Computed values

Crystal; Space group; System; Theory; Remark; Highest zone-center phonon [cm⁻¹]
hexagonal BaPtGa intermetallic; No. 194; -; SevenNet-l3i5 (machine-learned potential); without LO-TO splitting; 166
LuPdCuSn; F-43m; on the lattice of ScPdCuSn; PBEsol; without LO-TO splitting; 162
tetragonal ordered LiGa₀.₅Al₀.₅O₂; No. 82; -; PET-MAD-S 1.6 (machine-learned potential); without LO-TO splitting; 740
Mo4Ni3; P6/mmm; -; PBEsol; without LO-TO splitting; 376